α-cristobalite SiO2(101) with 4.9 single silanols per nm², band of the Ru-C stretch of CH bonded to two C and Ru (2 modes per cell) at the reacting site before the step O-Ru(EtCp)* + N2H4 → O-Ru(NHNH2)* + EtCpH (earlier: Ru(EtCp)(dmpd) binds at O-H and loses dmpd as Hdmpd; dmpd = 2,4-dimethylpentadienyl), 1.6 nm² cell by DFT (PBEsol) (remark: such values missed their lab check in r2SCAN+rVV10; another conformer than in r2SCAN+rVV10; less sure, as it couples to atoms that were held) => harmonic wavenumber (intensity-weighted mean) 450 cm-1